{"formula": "ordered W0.75Mo0.25Si2", "sg": "P2/m", "case": "neutral V_W defect (site 2 of 2), 24-atom supercell, referenced to the pure elements", "xc": "GGA-PBE", "remark": "doubtful: it includes the strain energy of another functional's geometry", "formation energy [eV]": 3.02}
{"formula": "TiMoS4", "sg": "P-6m2", "case": "neutral Mo_Ti defect, 24-atom simulation cell", "xc": "PBE+D3(BJ)", "density of states within about 0.4 eV of the Fermi level [states/eV per atom]": 0.340}
{"formula": "(100)-oriented Mn2CuSn surface", "sg": "Ama2", "case": "d_slab = 4.3 Å", "xc": "GGA-PBEsol", "mean distance to the nearest neighbour [Å]": 2.588, "distance between the film's outermost nuclei [Å]": 2.866, "shortest distance between two atoms [Å]": 2.489}
{"formula": "ordered BiOBr0.5Cl0.5", "sg": "Imma", "xc": "r2SCAN+D3(BJ)", "volume [Å³ per atom]": 19.9}
{"formula": "(100)-oriented ordered Sc0.5In0.5N surface", "sg": "C2/m", "case": "d_slab = 13.6 Å", "xc": "GGA-PBE", "electron affinity [eV]": 2.47}
{"formula": "(001)-oriented ordered Sn0.5Ge0.5O2 surface", "sg": "P2_1/c", "case": "d_slab = 5.1 Å", "xc": "SevenNet-0 (machine-learned potential)", "surface energy [J/m²]": 1.14}
{"formula": "(001)-oriented rock salt scandium nitride surface", "case": "d_slab = 6.8 Å", "observed": "bulk ScN (Fm-3m): band gap 0.9 eV", "xc": "GGA-PBEsol", "remark": "doubtful: the gap is so narrow that the bands may be crossed or inverted", "calculated band gap [eV]": 0.12}
{"formula": "(11-20)-oriented ordered In0.5Ga0.5As0.75Sb0.25 surface", "sg": "R3m", "case": "d_slab = 6.4 Å", "xc": "GGA-PBEsol", "surface energy [J/m²]": 0.58}
{"formula": "zirconium oxysulfide", "sg": "P2_13", "case": "Cl_O defect, site fraction 1/8", "xc": "SevenNet-0 (machine-learned potential)", "substitution energy [eV]": 3.36}
{"formula": "(100)-oriented Si3GeSn2 surface", "sg": "I-4m2", "case": "4.1 Å layer with hydrogen surface passivation", "xc": "PBE0@PBE", "ionization potential [eV]": 5.59}
{"formula": "(010)-oriented AgGaAsBr surface", "sg": "Cc", "case": "d_slab = 8.3 Å", "xc": "GGA-PBEsol", "ionization potential [eV]": 5.06}
{"formula": "(001)-oriented silver surface", "sg": "Fm-3m", "case": "d_slab = 12.4 Å", "observed": "work function 4.64 eV (fcc, single crystal, (001) face)", "xc": "GGA-PBEsol", "work function [eV]": 4.38}